Computed values

When the reaction Si-CH3 + H2S → Si-SH + CH4 of one molecule with one Si-CH3 bond in Si27C18O45H54 supercell representing low-k OSG (SiCOH) with 2 terminal methyls per 3 Si (transition state of attack on Si bonded to 3 O and 1 C, at one 1.83 Å bond chosen for a low-energy TS, the leaving C linked to 3 H and 1 Si with angles of 111°, 111° and 111° to that bond) is calculated with r2SCAN+rVV10 (remark: the glass is a bond-switching model), the imaginary frequency (rest of the glass fixed) is 589 cm-1, the Si(attacked)–C(leaving) distance is 2.14 Å, the Si–S_mol distance at the attacked Si is 2.57 Å, the distance between the attacking molecule's sulfur and the transferring hydrogen is 1.82 Å and the C(leaving)–H(transferred) distance is 1.27 Å.
We ran r2SCAN+rVV10 on the reaction Si-C + H2 → Si-H + H-C of one molecule with one Si-C bond in amorphous SiCN:H with a hydrogen content of 39 at.% (simulation cell Si36N22C28H54) (at one 1.89 Å bond picked for a low product, with the attacked Si bonded to 1 H, 1 N and 2 C, and the leaving C to 1 H and 3 Si at angles of 90°, 110° and 146° to the bond, at the transition state) (remark: the glass is a bond-switching model) and found that its imaginary frequency (rest of the glass fixed) is 944 cm-1, its Si(attacked)–C(leaving) distance is 2.19 Å, its distance between the attacked Si and the attacking H of the molecule is 1.71 Å, its H–H separation between the attacking and transferring atoms of the molecule is 1.19 Å and its C(leaving)–H(transferred) distance is 1.29 Å.
We ran r2SCAN+rVV10 on the reaction Si-H + H2S → Si-SH + H2 of one molecule with one Si-H bond in hydrogenated amorphous silicon nitride (SiN:H) with 20% H (modelled as Si44N62H26) (at one 1.48 Å bond picked as typical, with the attacked Si bonded to 2 H and 2 N, and the leaving H to 1 Si, at the transition state) (remark: the glass is a bond-switching model; other bonds change too) and found that its imaginary frequency (rest of the glass fixed) is 458 cm-1, its Si(attacked)–H(leaving) distance is 1.80 Å, its Si–S_mol distance at the attacked Si is 2.97 Å, its distance between the attacking molecule's sulfur and the transferring hydrogen is 1.97 Å and its d(H_leaving–H_transferred) is 0.84 Å.
We ran r2SCAN+rVV10 on the reaction Si-O + H2O → Si-OH + H-O of one molecule with one Si-O bond in amorphous Si2N2O (at one 1.61 Å bond picked as typical, with the attacked Si bonded to 3 O and 1 N, and the leaving O to 2 Si at an angle of 122° to the bond, at the transition state) (remark: a learned potential made the glass; the attacked bond doesn't fully break) and found that its imaginary frequency (rest of the glass fixed) is 524 cm-1, its Si(attacked)–O(leaving) distance is 1.73 Å, its Si–O_mol distance at the attacked Si is 1.95 Å, its distance between the attacking molecule's oxygen and the transferring hydrogen is 1.48 Å and its O(leaving)–H(transferred) distance is 1.07 Å.
When the reaction Zr-O + H2O → Zr-OH + H-O of one molecule with one Zr-O bond in glassy ZrO2 (at one 1.96 Å bond picked for a low product, with the attacked Zr bonded to 6 O, and the leaving O to 2 Zr at an angle of 146° to the bond, at the transition state) is calculated with r2SCAN+rVV10 (remark: a learned potential made the glass; other bonds change too; the attacked bond doesn't fully break), the imaginary frequency (rest of the glass fixed) is 787 cm-1, the Zr(attacked)–O(leaving) distance is 2.38 Å, the Zr–O_mol distance at the attacked Zr is 2.22 Å, the distance between the attacking molecule's oxygen and the transferring hydrogen is 1.15 Å and the O(leaving)–H(transferred) distance is 1.28 Å.
We ran r2SCAN+rVV10 on the reaction Si-Si + H2O → Si-OH + H-Si of one molecule with one Si-Si bond in hydrogenated amorphous silicon, with 10% H (modelled as H12Si108) (at one 2.35 Å bond picked as typical, with the attacked Si bonded to 4 Si, and the leaving Si to 4 Si at angles of 98°, 100° and 102° to the bond, at the transition state) (remark: a learned potential made the glass; other bonds change too; the highest of 3 saddles) and found that its imaginary frequency (rest of the glass fixed) is 1031 cm-1, its Si(attacked)–Si(leaving) distance is 2.34 Å, its Si–O_mol distance at the attacked Si is 2.90 Å, its distance between the attacking molecule's oxygen and the transferring hydrogen is 1.50 Å and its Si(leaving)–H(transferred) distance is 1.80 Å.
We ran r2SCAN+rVV10 on the reaction Si-O + HCl → Si-Cl + H-O of one molecule with one Si-O bond in OSG network (SiCOH) of composition Si32C16O48H32 whose bridging units are 25% CH2 (activated complex for one scissile bond of 1.63 Å, chosen for a low-energy TS, Si under attack linked to 2 O and 2 C, leaving-group O linked to 2 Si at 134° to that bond) (remark: the glass is a bond-switching model; the attacked bond doesn't fully break) and found that its imaginary frequency (rest of the glass fixed) is 146 cm-1, its Si(attacked)–O(leaving) distance is 1.83 Å, its Si–Cl_mol distance at the attacked Si is 2.52 Å, its distance between the attacking molecule's chlorine and the transferring hydrogen is 2.85 Å and its O(leaving)–H(transferred) distance is 0.97 Å.
We ran r2SCAN+rVV10 on the reaction Si-H + HCl → Si-Cl + H2 of one molecule with one Si-H bond in amorphous SiC:H dielectric whose H atomic fraction is 42% (represented by Si40C44H60) (at one 1.49 Å bond picked for a low transition state, with the attacked Si bonded to 1 H and 3 C, and the leaving H to 1 Si, at the transition state) (remark: the glass is a bond-switching model) and found that its imaginary frequency (rest of the glass fixed) is 334 cm-1, its Si(attacked)–H(leaving) distance is 1.87 Å, its Si–Cl_mol distance at the attacked Si is 2.79 Å, its distance between the attacking molecule's chlorine and the transferring hydrogen is 1.97 Å and its d(H_leaving–H_transferred) is 0.81 Å.
We ran r2SCAN+rVV10 on the reaction Hf-O + H2 → Hf-H + H-O of one molecule with one Hf-O bond in glassy HfO2 (in the transition-state structure for one 1.92 Å bond of the attacked HfO7 unit, selected for a low-energy TS, the leaving O bridging 2 Hf at an angle of 113°) (remark: a learned potential made the glass; other bonds change too; the attacked bond doesn't fully break; a higher saddle may lie on the way) and found that its imaginary frequency (rest of the glass fixed) is 775 cm-1, its Hf(attacked)–O(leaving) distance is 2.02 Å, its distance between the attacked Hf and the attacking H of the molecule is 2.80 Å, its H–H separation between the attacking and transferring atoms of the molecule is 1.05 Å and its O(leaving)–H(transferred) distance is 1.20 Å.
We ran r2SCAN+rVV10 on the reaction Si-O + H2 → Si-H + H-O of one molecule with one Si-O bond in OSG (SiCOH) with one methyl group per Si atom (modeled as Si22C22O33H66) (at one 1.63 Å bond picked for a low product, with the attacked Si bonded to 3 O and 1 C, and the leaving O to 2 Si at an angle of 135° to the bond, at the transition state) (remark: the glass is a bond-switching model) and found that its imaginary frequency (rest of the glass fixed) is 766 cm-1, its Si(attacked)–O(leaving) distance is 1.86 Å, its distance between the attacked Si and the attacking H of the molecule is 1.72 Å, its H–H separation between the attacking and transferring atoms of the molecule is 1.22 Å and its O(leaving)–H(transferred) distance is 1.08 Å.
When the reaction Si-O + HF → Si-F + H-O of one molecule with one Si-O bond in amorphous SiO2 (densified) (at one typical 1.63 Å bond of the attacked SiO4 unit, leaving O shared by 2 Si with a bond angle of 148°, transition-state values) is calculated with r2SCAN+rVV10 (remark: the glass is a bond-switching model), the imaginary frequency (rest of the glass fixed) is 203 cm-1, the Si(attacked)–O(leaving) distance is 1.79 Å, the Si–F_mol distance at the attacked Si is 1.99 Å, the distance between the attacking molecule's fluorine and the transferring hydrogen is 1.21 Å and the O(leaving)–H(transferred) distance is 1.15 Å.
We ran r2SCAN+rVV10 on the reaction Si-N + HCl → Si-Cl + H-N of one molecule with one Si-N bond in amorphous SiOCN with 11% H (modelled as Si40O40N18C10H14) (at one 1.72 Å bond picked as typical, with the attacked Si bonded to 2 O and 2 N, and the leaving N to 3 Si at angles of 122° and 127° to the bond, at the transition state) (remark: the glass is a bond-switching model; the attacked bond doesn't fully break) and found that its imaginary frequency (rest of the glass fixed) is 874 cm-1, its Si(attacked)–N(leaving) distance is 1.81 Å, its Si–Cl_mol distance at the attacked Si is 2.85 Å, its distance between the attacking molecule's chlorine and the transferring hydrogen is 1.64 Å and its N(leaving)–H(transferred) distance is 1.27 Å.
When the reaction Hf-O + H2 → Hf-H + H-O of one molecule with one Hf-O bond in glassy HfSiO4 (at one 1.94 Å bond picked for a low transition state and for a low product, with the attacked Hf bonded to 7 O, and the leaving O to 2 Hf at an angle of 122° to the bond, at the transition state) is calculated with r2SCAN+rVV10 (remark: a learned potential made the glass; other bonds change too; the attacked bond doesn't fully break), the imaginary frequency (rest of the glass fixed) is 1034 cm-1, the Hf(attacked)–O(leaving) distance is 2.07 Å, the distance between the attacked Hf and the attacking H of the molecule is 1.99 Å, the H–H separation between the attacking and transferring atoms of the molecule is 1.05 Å and the O(leaving)–H(transferred) distance is 1.21 Å.
When the reaction B-N + NH3 → B-NH2 + H-N of one molecule with one B-N bond in amorphous sp²-bonded BN (at one 1.46 Å bond picked as typical, with the attacked B bonded to 3 N, and the leaving N to 3 B at angles of 106° and 128° to the bond, at the transition state) is calculated with r2SCAN+rVV10 (remark: the glass is a bond-switching model; other bonds change too; the highest of 2 saddles), the imaginary frequency (rest of the glass fixed) is 1501 cm-1, the B(attacked)–N(leaving) distance is 3.12 Å, the B–N_mol distance at the attacked B is 1.45 Å, the distance between the attacking molecule's nitrogen and the transferring hydrogen is 1.45 Å and the N(leaving)–H(transferred) distance is 1.32 Å.
When the reaction P-O + HCl → P-Cl + H-O of one molecule with one P-O bond in P-doped silica glass (PSG, atomic P/Si = 1/8, Si32P4O74 supercell) (at the TS of one bond taken as typical, 1.57 Å long, attacked P 4-fold coordinated by O, leaving O attached to 1 P and 1 Si at 122° from the bond) is calculated with r2SCAN+rVV10 (remark: the glass is a bond-switching model), the imaginary frequency (rest of the glass fixed) is 145 cm-1, the P(attacked)–O(leaving) distance is 1.88 Å, the P–Cl_mol distance at the attacked P is 2.55 Å, the distance between the attacking molecule's chlorine and the transferring hydrogen is 1.93 Å and the O(leaving)–H(transferred) distance is 1.01 Å.
When the reaction B-C + H2 → B-H + H-C of one molecule with one B-C bond in a-SiBCN (8 at.% H, Si28B24N54C8H10 supercell) (at one 1.72 Å bond picked for a low transition state, with the attacked B bonded to 1 N and 2 C, and the leaving C to 4 B at angles of 87°, 109° and 119° to the bond, at the transition state) is calculated with r2SCAN+rVV10 (remark: the glass is a bond-switching model; other bonds change too), the imaginary frequency (rest of the glass fixed) is 718 cm-1, the B(attacked)–C(leaving) distance is 2.13 Å, the distance between the attacked B and the attacking H of the molecule is 1.32 Å, the H–H separation between the attacking and transferring atoms of the molecule is 0.95 Å and the C(leaving)–H(transferred) distance is 1.71 Å.